Simulation summary

Crystal & Symmetry & Method & Result \\
\hline
Nb2IrAu & P4/mmm & r²SCAN & interband part of Im ε(ω) at a photon energy of 3 eV 19; interband part of Im ε(ω) at a photon energy of 5 eV 13 \\
Sr3Pt4Al4 & I-43m & r²SCAN & interband part of Im ε(ω) at a photon energy of 0.5 eV 65; interband part of Im ε(ω) at a photon energy of 0.75 eV 47; interband part of Im ε(ω) at a photon energy of 1 eV 27; interband part of Im ε(ω) at a photon energy of 1.25 eV 21; interband part of Im ε(ω) at a photon energy of 1.5 eV 16; interband part of Im ε(ω) at a photon energy of 2 eV 24 \\
ordered MgGa0.5Al1.5 & R-3m & r²SCAN & interband part of Im ε(ω) at a photon energy of 3 eV 8.9; interband part of Im ε(ω) at a photon energy of 5 eV 1.9 \\
Pd5CdAs & P4/mmm & r²SCAN & interband part of Im ε(ω) at a photon energy of 0.5 eV 25; interband part of Im ε(ω) at a photon energy of 0.75 eV 34; interband part of Im ε(ω) at a photon energy of 1 eV 40; interband part of Im ε(ω) at a photon energy of 1.25 eV 32; interband part of Im ε(ω) at a photon energy of 1.5 eV 32; interband part of Im ε(ω) at a photon energy of 2 eV 21 \\
Nb6VSn & Pm-3 & r²SCAN & interband part of Im ε(ω) at a photon energy of 0.5 eV 112; interband part of Im ε(ω) at a photon energy of 0.75 eV 88; interband part of Im ε(ω) at a photon energy of 1 eV 67; interband part of Im ε(ω) at a photon energy of 1.25 eV 54; interband part of Im ε(ω) at a photon energy of 1.5 eV 41; interband part of Im ε(ω) at a photon energy of 2 eV 28 \\
La5SbTe4 & I4/mmm & r²SCAN+rVV10 & interband part of Im ε(ω) at a photon energy of 3 eV 4.3; interband part of Im ε(ω) at a photon energy of 5 eV 9.6 \\
LaMg2Ag2 & I4/mmm & r²SCAN & interband part of Im ε(ω) at a photon energy of 0.5 eV 76; interband part of Im ε(ω) at a photon energy of 0.75 eV 43; interband part of Im ε(ω) at a photon energy of 1 eV 29; interband part of Im ε(ω) at a photon energy of 1.25 eV 16; interband part of Im ε(ω) at a photon energy of 1.5 eV 15; interband part of Im ε(ω) at a photon energy of 2 eV 11 \\
Ti4C3Sb & P63/mmc & r²SCAN & interband part of Im ε(ω) at a photon energy of 3 eV 16; interband part of Im ε(ω) at a photon energy of 5 eV 10 \\